crystal & case & theory & remark & final-state mean Bader charge of surface carbon bonded to 1 added H [e] & average backbond length to Si before the modification for surface C bound to 1 of the added H (intact backbonds only) [Å] & final mean length of surviving C–Si back bonds at surface C coordinated by 1 added H [Å] \\
\hline
4H-SiC(0001) with one H per top Si atom, after an uptake of 12.2 H nm⁻² & cell area 0.98 nm² & r2SCAN+rVV10 & a rebuilt layer, which a real surface needn't reach; on the hexagonally stacked one of this polytype's two terraces & -2.19 & 1.883 & 1.871 \\